Computed values

The (010) surface of Ag3SnP7 (P21/m) (11.0 Å film) was studied in GGA-PBEsol, where its average nearest-neighbor distance equals 2.272 Å, its z_max − z_min of the slab's atomic positions equals 9.824 Å and its closest atom–atom distance equals 2.044 Å.